DFT results

| Crystal | Case | Theory | Result |
|---|---|---|---|
| surface-bound AlF on aluminum-terminated NiAl(100) | - | rev-vdW-DF2 | d_min(Al_ads-Al_surf) 2.67 Å; Al–F bond length in the adsorbate 1.67 Å |
| Al(iPr-amd)Cl adsorbed on Al-terminated Ni2Al3(10-11) | iPr-amd: N,N'-diisopropylacetamidinate | rev-vdW-DF2 | d_min(Al_ads-Al_surf) 2.52 Å; minimum adsorbate–surface C–Al distance 2.08 Å; minimum adsorbate–surface N–Al distance 2.02 Å; Al–C bond length in the adsorbate 2.50 Å; longest C–C bond in the adsorbed species 1.53 Å; Al–N bond length in the adsorbate 1.97 Å |